Computed values

- BP (boron monophosphide) in F-43m, #216, He interstitial at the (111) coherent twin boundary, twinned by rotation, not reflection, net charge 0: r2SCAN (VASP) (remark: not checked against measurements) ΔE_seg, most favourable site in the fault, negative values favouring segregation -0.578 eV
- ZnS in F-43m, Na on Zn's site at the intrinsic stacking fault on (111), charge -1: HSE06 on r2SCAN geometries (remark: not checked against measurements) dopant segregation energy at the site closest to the fault plane, taken from the side of the polar fault with the lower dopant energy, negative values meaning segregation is favored -0.029 eV